First-principles data

formula, space group, functional, remark, formation energy [eV atom⁻¹]
Cs4SnPb3Br12, I4/m, mBEEF, doubtful: it includes the strain energy of another functional's geometry, -1.51